Calculations on the lead zirconium titanium oxide Pb$_3$ZrTi$_2$O$_9$ [P4/mmm] with SevenNet-0 (machine-learned potential) yield a formation energy of -2.34 eV atom⁻¹.